{"formula": "CaZnF4", "sg": "I41/a", "xc": "r2SCAN", "r2SCAN-calculated ε_inf": 2.27}
{"formula": "orthorhombic BaZnS2", "sg": "Pnma, #62", "case": "carriers: electrons", "xc": "HSE06 with spin-orbit coupling where it matters", "average electron effective mass [m_0]": 0.46}
{"formula": "orthorhombic GeNb3Te6(010) slab", "sg": "Pnma, #62", "xc": "r2SCAN", "remark": "on (010), O next to Te, H to Nb and Te", "DFT-r2SCAN reaction barrier for H2O dissociation from the adsorbed molecular precursor [eV]": 2.50, "H2O dissociation barrier starting from the gas-phase molecule at the r2SCAN level [eV]": 2.40, "r2SCAN dissociative adsorption energy of H2O (adjacent fragments) [eV]": 1.90, "transition-state energy ETS for dissociative adsorption of H2O (r²SCAN) [eV]": 2.398}
{"formula": "cubic caesium aluminate", "sg": "Fd-3m, #227", "xc": "G0W0 with the Bethe-Salpeter equation (from r2SCAN)", "theoretical optical energy gap from BSE on top of G0W0 [eV]": 6.76, "lowest direct exciton energy (G0W0+BSE) [eV]": 6.77, "theoretical exciton binding energy Eb accounted for in the optical band gap [eV]": 0.65}
{"formula": "tetragonal Pd5InAs(112) slab", "sg": "P4/mmm, #123", "xc": "PBEsol", "surface energy [J/m²]": 1.39}
{"formula": "tetragonal Ta4NbC4(001) slab", "sg": "I4/m, #87", "xc": "r2SCAN", "remark": "on (001), with the saddle 0.12 eV below the gas", "H2O dissociation barrier starting from the gas-phase molecule at the r2SCAN level [eV]": 0.00}
{"formula": "PbMgO3", "sg": "R-3", "xc": "r2SCAN, of the electrons alone, at long wavelengths", "n_max − n_min": 0.140, "refractive index": 2.189}
{"formula": "orthorhombic CeTi4N6", "sg": "Cmcm, #63", "xc": "r2SCAN", "ρ [g/cm³]": 5.91, "signed distance to the hull of all other phases (positive above) [meV atom⁻¹]": -3, "cohesive energy (E_coh) [eV per atom]": 6.47, "density of states at the Fermi level [per eV per atom]": 0.33}
{"formula": "Cs2K2Cd3O5", "sg": "P-1", "xc": "HSE06", "theoretical energy gap [eV]": 2.60}
{"formula": "AgGa2AsSe2", "sg": "I-4m2", "xc": "r2SCAN", "elastic shear modulus [GPa]": 24, "Young's modulus (Y) [GPa]": 64}
{"formula": "layered perovskite Sr2MoO4", "xc": "r2SCAN+rVV10", "ρ [g/cm³]": 5.66, "signed distance to the hull of all other phases (positive above) [meV atom⁻¹]": -6, "cohesive energy (E_coh) [eV per atom]": 5.85, "density of states at the Fermi level [per eV per atom]": 0.14}
{"formula": "monoclinic cobalt metaborate", "sg": "C2/c, #15", "xc": "r2SCAN+U", "ρ [g/cm³]": 4.35, "signed distance to the hull of all other phases (positive above) [meV atom⁻¹]": 47}
{"formula": "triclinic C3S8", "sg": "P-1, #2", "xc": "r2SCAN+rVV10", "remark": "no self-trapped carrier was found", "hole self-trapping energy [eV]": 0.00}
{"formula": "cubic ordered Mg0.25Cd0.75Se", "sg": "P-43m, #215", "xc": "HSE06", "theoretical lowest direct bandgap [eV]": 1.98, "theoretical Eg^SOC [eV]": 1.85, "ρ [g/cm³]": 4.98, "signed distance to the hull of all other phases (positive above) [meV atom⁻¹]": 3}
{"formula": "cubic ordered Ba0.5Sr0.5Hf0.5Zr0.5O3", "sg": "F-43m, #216", "xc": "r2SCAN", "r2SCAN-calculated ε_inf": 4.27}
{"formula": "orthorhombic TbMgNi(010) slab", "sg": "Cmcm, #63", "case": "ISPIN = 1", "xc": "r2SCAN", "surface energy [J/m²]": 0.83}
{"formula": "InGa3Se4", "sg": "P3m1", "xc": "r2SCAN", "r2SCAN-calculated ε_inf": 6.97}
{"formula": "BaAg2Hg2O4", "sg": "P4/nbm", "xc": "r2SCAN", "ΔEf [eV per atom]": -0.95}
{"formula": "monoclinic YAlSe3", "sg": "P21/c, #14", "xc": "r2SCAN", "compression modulus [GPa]": 44}
{"formula": "NaCl-type dysprosium monophosphide", "xc": "PBEsol", "average volume per atom [Å^3/atom]": 21.9}
{"formula": "scheelite-type praseodymium orthoarsenate", "xc": "HSE06", "remark": "without spin-orbit coupling", "smallest HSE06 direct gap between the first and second conduction bands near the band edge (up to 5 eV) [eV]": 0.91}
{"formula": "tetragonal Fe5CoGa2(113) slab", "sg": "P-4m2, #115", "xc": "r2SCAN", "surface energy [J/m²]": 2.06}
{"formula": "WC", "sg": "Fm-3m", "xc": "r2SCAN", "ρ [g/cm³]": 15.65, "cohesive energy (E_coh) [eV per atom]": 7.48, "density of states at the Fermi level [per eV per atom]": 0.498, "measured": "WC (P-6m2): density = 15.7 g/cm³ (pore-free), cohesive energy = 376 kcal/mol"}
{"formula": "monoclinic SbSe2", "sg": "C2/m, #12", "xc": "optB86b-vdW", "ρ [g/cm³]": 5.73, "signed distance to the hull of all other phases (positive above) [meV atom⁻¹]": 0}
{"formula": "trigonal palladium(II) metaarsenate", "sg": "P-31m, #162", "xc": "HSE06", "theoretical energy gap [eV]": 3.50}
{"formula": "zinc-blende InP", "sg": "F-43m", "case": "Ni on In's site", "xc": "r2SCAN+rVV10, against HSE06's band edges", "energy of the defect's acceptor level (E_VBM = 0) [eV]": 0.55, "ionisation energy of the defect's deepest level with respect to the closer band edge [eV]": 0.55}
{"formula": "orthorhombic magnesium difluoride(121) slab", "sg": "Pbca, #61", "xc": "r2SCAN", "surface energy [J/m²]": 0.67}
{"formula": "tetragonal BaAg2GeS4(001) slab", "sg": "I-42m, #121", "xc": "r2SCAN+rVV10", "IP [eV]": 5.23}
{"formula": "orthorhombic TmAlO3", "sg": "Pnma, #62", "case": "neutral missing oxygen atom", "xc": "r2SCAN", "remark": "4f moments left out", "total magnetic moment change ΔM upon vacancy formation [μ_B]": 0.00}
{"formula": "rhombohedral ordered Hg0.2Cd0.8Se", "sg": "R3m, #160", "xc": "HSE06", "theoretical energy gap [eV]": 0.98}
{"formula": "triclinic Sc7NbW12O48", "sg": "P1, #1", "xc": "r2SCAN", "compression modulus [GPa]": 38}
{"formula": "RbRuS2", "sg": "C2/c", "xc": "r2SCAN", "elastic shear modulus [GPa]": 13, "Young's modulus (Y) [GPa]": 33}